{"formula": "tetragonal Tl2BaSnTe4", "sg": "I-42m", "xc": "r2SCAN+rVV10", "cell volume per atom [Å³/atom]": 35}
{"formula": "orthorhombic CrOF", "sg": "Pmmn", "xc": "DFT-HSE06", "theoretical direct band gap [eV]": 4.08}
{"formula": "tetragonal Sr2Pt4GeSb3", "sg": "P-4m2", "xc": "DFT-r2SCAN", "ε1 at 633 nm": -3.6, "imaginary part of the dielectric constant at a wavelength of 633 nm": 12}
{"formula": "monoclinic Li4TlBiO6", "sg": "C2", "xc": "DFT-HSE06", "theoretical band gap Eg [eV]": 2.8}
{"formula": "SrIr4P3", "sg": "P4/mmm", "xc": "DFT-r2SCAN", "CIE 1976 lightness": 75, "redness (a*)": 0.00, "CIELAB b*": 1, "C* value in CIELAB color space": 1}
{"formula": "tetragonal ordered Mg0.5Zn1.5Hf", "sg": "P4/mmm", "xc": "DFT-r2SCAN", "shortest Mg–Zn bond length [Å]": 2.82, "shortest Hf–Zn bond length [Å]": 2.88}
{"formula": "orthorhombic Sr2PdAgIn4", "sg": "Amm2", "xc": "DFT-r2SCAN", "remark": "metallic, and in good metals electrons carry most of the heat", "bulk modulus divided by modulus of rigidity": 2.04, "longitudinal speed of sound [km/s]": 3.37, "transverse speed of sound [km/s]": 1.83, "vm [km/s]": 2.05, "Debye temp. [K]": 207, "minimum lattice thermal conductivity [W/(m·K)]": 0.45}
{"formula": "monoclinic FeHfBr6", "sg": "C2/c", "xc": "DFT-HSE06", "theoretical band gap Eg [eV]": 3.4}
{"formula": "hexagonal Ca3PtAl3Si2", "sg": "P-62m", "xc": "DFT-r2SCAN", "bulk modulus [GPa]": 79}
{"formula": "dioptase (CuSiO3·H2O)", "xc": "r2SCAN+U", "ΔE_hull [meV per atom]": 7, "crystallographic density Dx [g/cm³]": 3.30, "measured": "density = 3.3 g/cm³ (dioptase, specific gravity)"}
{"formula": "Cs2SnAs2Se9", "sg": "P21", "xc": "r2SCAN+rVV10", "m*_DOS (electrons) [m_e]": 0.48, "NC (300 K) [cm^-3]": 8.4e+18, "energy separation between the two lowest conduction bands [eV]": 0.46, "mh [m_e]": 2.6, "valence band DOS mass [m_e]": 3.3, "NV (300 K) [cm^-3]": 1.5e+20}
{"formula": "omeiite (OsAs2)", "xc": "DFT-r2SCAN", "bulk modulus [GPa]": 181}